Q: What does r2SCAN+rVV10 give for the 5-cation-layer free-standing (111) slab of cubic P-43m ZrO2 (in-plane lattice relaxed, with areas as cut, bare, held to its symmetry) (remark: not checked against measurements; keeps its phase only while its symmetry is held)?
A: The average cation Bader charge in cation layer 1 (counted from the surface with the higher vacuum level) is 2.68 e, the average cation Bader charge in cation layer 2 (counted from the surface with the higher vacuum level) is 2.70 e, the average cation Bader charge in cation layer 3 (counted from the surface with the higher vacuum level) is 2.70 e, the average cation Bader charge in cation layer 4 (counted from the surface with the higher vacuum level) is 2.70 e and the average cation Bader charge in cation layer 5 (counted from the surface with the higher vacuum level) is 2.68 e.

Task: estimate the r2SCAN + T-matrix and Boltzmann transport result for a C substitutional on Hf (C_Hf) in monoclinic hafnium oxide (charge -4, C relaxed off the site, like an interstitial beside a vacancy, no free-carrier scattering, 1e20 defects/cm³) (remark: this method missed its lab check on dopants that give free carriers; the host's anharmonic force constants fit less well than usual).
Answer: average phonon-defect relaxation rate 1/τ at 1.5 THz, mass mismatch only 0.86 ns⁻¹, average phonon-defect relaxation rate 1/τ at 2 THz, mass mismatch only 2.6 ns⁻¹, average phonon-defect relaxation rate 1/τ at 3 THz, mass mismatch only 14 ns⁻¹, average phonon-defect relaxation rate 1/τ at 4 THz, mass mismatch only 39 ns⁻¹, average phonon-defect relaxation rate 1/τ at 6 THz, mass mismatch only 52 ns⁻¹ and average phonon-defect relaxation rate 1/τ at 8 THz, mass mismatch only 16 ns⁻¹

Task: estimate the r2SCAN ΔSCF on r2SCAN+rVV10 geometries result for a C atom (bonded to H and 3 C; one of 3 alike) of gaseous tris(isopropylcyclopentadienyl)lanthanum (La(iPrCp)3) (isolated molecule) (remark: its lab check passed, but lacked some of these elements).
Answer: C 1s BE (vs. E_vac, one-point calibration to experiment) 290.58 eV, XPS chemical shift of C 1s vs. C bonded to 4 H in CH4(g) -0.26 eV, initial-state C 1s chemical shift referenced to C bonded to 4 H atoms in the free CH4 molecule 1.04 eV and final-state contribution to the C 1s core-level shift relative to C bonded to 4 H in gas-phase CH4 -1.30 eV

Task: estimate the r2SCAN-D4/SMD//B3LYP-D4 result for the cleavage of the Ge-H bond in GeH2(GeH3)-H (Ge cluster model) by aqueous OH⁻ (3 further explicit waters, etchant at 1 mol/L, direct path with no adduct) (remark: this method missed its lab check; rough, as its top isn't a saddle; ωB97M-V's barriers for Ge and SiGe are far above those from measured etch rates).
Answer: activation free energy at 25 °C (largest rise from the reactants or any earlier minimum) 126.9 kJ mol⁻¹ and decadic logarithm of the Eyring–Polanyi rate per bond in s⁻¹ at 25 °C with etchant at 1 mol dm⁻³ -9.4

Q: What does PBEsol with a finer k-mesh on r2SCAN+rVV10 geometries give for a shorted capacitor of wurtzite Al0.67Sc0.33N (0001) between Mo(110) electrodes (8 cation planes thick, ordered alloy with zigzag chains of the rarer cation, bcc Mo strained to fit the film, abrupt single-domain model) (remark: the same calculation in r2SCAN+rVV10 missed its lab check; includes any change in the interface's bonding)?
A: The change in the interfacial barrier EC − EF on ferroelectric switching (P away from minus toward the electrode) is -0.33 eV.

Task: estimate the r2SCAN with semicore states result for an O atom (bonded to 2 In, 1 Ga and 1 Zn at 1.83 to 2.46 Å) in amorphous indium gallium zinc oxide with an atomic ratio of In:Ga:Zn = 2:3:1 (defect-free, quenched sample 1) (remark: such values missed their lab check; a learned potential made the glass; the sign means little, as η is near 1).
Answer: ¹⁷O quadrupole coupling C_Q (eQV_zz/h) 3.25 MHz

Task: estimate the ωB97M-V/SMD//B3LYP-D4 with no outer waters result for aqueous [Sn(NH3)(OH)(H2O)3]⁺ (roughly square pyramidal, singlet).
Answer: Wiberg bond index (WBI) for Sn–N(ammonia) 0.41, Wiberg bond order of the Sn–hydroxide bond 0.65, smallest Wiberg bond order among the Sn–OH2 bonds 0.11 and greatest Sn–Ow Wiberg index among the water ligands 0.22

Q: What does rev-vdW-DF2 give for cyclo[C(CHCH3)CCHCHCH](ads) on Ru(10-15)?
A: The closest C(ads)–Ru(surf) contact is 2.01 angstrom and the longest C-C bond length in the adsorbate is 1.51 angstrom.

Q: What does r2SCAN+rVV10 give for RuCp2 adsorbed on Si0.5Ge0.5(100)-(2×1), with one Cl on each dimer atom (coverage 0.82 per nm², intact) (remark: the gap nearly closes, so it's sensitive to the cell and method; one random arrangement of the alloy)?
A: The shortest nonbonded distance from Ru of the adsorbed species to Cl of the substrate surface is 3.83 angstrom and the maximum adsorption-induced Ru–C bond length change is 0.011 angstrom.

Task: estimate the DFT-r2SCAN result for an O atom (bonded to 1 In, 1 Ga and 1 Zn at 1.81 to 2.13 Å) in amorphous indium gallium zinc oxide with an atomic ratio of In:Ga:Zn = 3:2:1 (defect-free, quenched sample 2) (remark: such values missed their lab check; a learned potential made the glass).
Answer: ¹⁷O quadrupole coupling C_Q (eQV_zz/h) -5.20 MHz and asymmetry parameter of the nuclear quadrupole interaction 0.81

Task: estimate the ωB97M-V/C-PCM//B3LYP-D4 result for the aqueous cleavage of the Si-N bond of Si(OH)-NH at a corner of the cage Si4(NH)6, whose other corners bear H (a cluster model of silicon nitride) by acid hydrolysis with H3O⁺ (3 further explicit waters, etchant at 1 mol/L, associative path) (remark: this method missed its lab check).
Answer: G(reactant complex) − G(separated reactants) at 25 °C -22.9 kJ mol⁻¹, activation free energy from the separated reactants to the first transition state (Si–O bond formation) at 25 °C 2.0 kJ mol⁻¹, Gibbs free energy change for forming the intermediate adduct from the separated reactants at 25 °C -18.4 kJ mol⁻¹ and relative Gibbs energy of the post-reaction complex (25 °C, separated reactants as zero) -130.1 kJ mol⁻¹

Q: What does PBE0-D3(BJ)//ωB97X-D3(BJ) give for the gas-phase ion-pair formation e⁻ + Mo(NtBu)2 → Mo(NtBu)⁻ + NtBu⁺ (rearranged) + e⁻ (remark: not checked against measurements; a ground state's spin is unsure)?
A: The thermochemical onset at 0 K is 9.86 eV.

Task: estimate the PBEsol ΔSCF on r2SCAN+rVV10 geometries result for a Si atom (in H2ISi; bonded to 2 H and I, and to N of the surface) of the adsorbed product of the step N-H* + SiH2I2 → N-SiH2I* + HI on β-Si3N4(0001) slab terminated by 6.0 NH2 and 6.0 NH per square nanometer of surface (coverage 0.67 per nm²) (remark: not checked against measurements; the product may have lower forms).
Answer: Si 2p3/2 CLS (reference: Si bonded to 2 H and 2 I in SiH2I2 gas) -2.41 eV

Q: What does r2SCAN+rVV10 give for one Mo atom on a free-standing h-BN sheet, one layer thick, with a 21.8° grain boundary built from 5-7 dislocation cores with N-N bonds (remark: this method missed its lab check)?
A: The binding energy at the most stable site, relative to the free atom (positive = bound) is 1.78 eV, the energy relative to bulk Mo at its deepest site is 4.22 eV and the energy change from an adatom on the pristine sheet to the most stable site is -1.53 eV.

Q: What does DFT-r2SCAN give for an H atom (of a hydroxyl; nearest O at 0.970 and 2.32 Å; its O has Ga at 1.90 Å (which has 4 O), Ga at 2.15 Å (5 O)) at interstitial H (charge +1; as a hydroxyl; nearest metals Ga at 2.4 Å, Ga at 2.6 Å, Ga at 2.6 Å, Ga at 3.1 Å and Ga at 3.4 Å) in amorphous Ga2O3 (remark: such values missed their lab check, which had only other elements; a learned potential made the glass; includes a lasting rearrangement of the glass)?
A: The ²H NMR quadrupolar coupling parameter C_Q is 0.287 MHz and the asymmetry parameter of the nuclear quadrupole interaction is 0.07.

Q: What does HSE06 ΔSCF give for a Si atom (bonded to 4 C at 1.81 to 1.94 Å; bonded to the added C; 3.3 Å into the 4H-SiC from the interface at the Si face (0001) of 4H-SiC) at interstitial C (charge 0; spin moment 2 μB; 4.2 Å into the 4H-SiC from the interface at the Si face (0001) of 4H-SiC) in a stack of SiO2/4H-SiC stack with (0001) and (000-1) interfaces (remark: atoms' shifts narrowly missed their lab check; one small model of the interface; the mean of any spin-split line; the frozen core made Si's shifts 12% too large in test molecules)?
A: The Si 2p binding energy minus its average over interior sites of the 4H-SiC without the defect is -0.16 eV.

Q: What does optB88-vdW//rev-vdW-DF2 give for the dissociation of adsorbed Si3H8 into adsorbed SiH3SiH2SiH2 and H on the Co/Si-terminated CoSi(100) surface (remark: not checked against measurements; an adsorbate has partly split)?
A: The reaction energy with each species adsorbed separately is -0.19 eV.

Q: What does PBE0-D3(BJ)//ωB97X-D3(BJ) give for the WCl2 + S⁻ channel of DEA to gaseous WSCl2 (remark: not checked against measurements; a ground state's spin is unsure)?
A: The thermochemical onset at 0 K is 3.44 eV.

Q: What does scalar-relativistic LDA give for an isolated neutral Cr–Hf atom pair (lowest electronic state found, relative to the separate atoms) (remark: not checked against measurements; lacks spin-orbit coupling, which matters here)?
A: The V(r = 1 Å) is 115.5 eV, the V(r = 1.1 Å) is 66.94 eV, the V(r = 1.2 Å) is 37.99 eV, the V(r = 1.3 Å) is 20.53 eV, the V(r = 1.4 Å) is 10.19 eV and the V(r = 1.5 Å) is 4.149 eV.

Q: What does DFT-HSE06 give for YVB4 [Pbam] (r2SCAN structure, axes c < a < b)?
A: The G/A (ballistic) across (111) is 0.179 ×10¹⁵ S/m².

Q: What does ωB97M-V//r2SCAN+rVV10 give for adsorption structure of NbCl5 on bare, non-hydroxylated α-Al2O3(0001) (coverage 0.73 per nm², intact) (remark: not checked against measurements; at best metastable, as a reacted form is lower in r2SCAN+rVV10)?
A: The adsorption energy, negative when adsorption is favourable is -3.13 eV.

Q: What does scalar-relativistic ωB97M-V give for an isolated neutral N–K atom pair (lowest electronic state found, spin-unrestricted) (remark: unlike r2SCAN's)?
A: The Nα − Nβ at R = 0.15 Å is 0.00, the Nα − Nβ at R = 0.2 Å is 0.00, the Nα − Nβ at R = 0.25 Å is 0.00 and the Nα − Nβ at R = 0.3 Å is 0.00.

Q: What does PBE0-D3(BJ)//ωB97X-D3(BJ) give for the gas-phase dissociative ionization e⁻ + GeMe3I → GeMe2I⁺ + CH3 + 2 e⁻ (remark: not checked against measurements)?
A: The thermochemical onset at 0 K is 10.01 eV.

Q: What does LAK on r2SCAN geometries give for an O atom (bonded to 3 In; 2.37 Å from the defect) at interstitial H (charge +1; as a hydroxyl; nearest metals In at 2.6 Å, In at 2.7 Å, Zn at 2.9 Å, In at 3.2 Å and In at 3.3 Å) in amorphous indium gallium zinc oxide with an atomic ratio of In:Ga:Zn = 4:2:3 (remark: such values missed their lab check; a learned potential made the glass)?
A: The ¹⁷O quadrupole coupling C_Q (eQV_zz/h) is 3.06 MHz.